[r2SCAN+rVV10] C₁₄H₁₆N₂S₄ [C2/c]: ΔHf = 0.0 eV atom⁻¹
[r2SCAN] Ca₂LaPtO₆ [P2₁/c]: modulus of the Pt atomic spin moment with SO coupling = 0.21 μB, total spin moment M_spin with spin–orbit coupling (SOC) = 0.58 μB per formula unit
[r2SCAN+rVV10] Sr₂Pd₂Bi [Immm]: Im ε_inter at ħω = 3 eV = 7.7, Im ε_inter at ħω = 5 eV = 5.1
[r2SCAN] CaPd₄P₂ [P4₂/mnm]: ΔHf = -0.8 eV atom⁻¹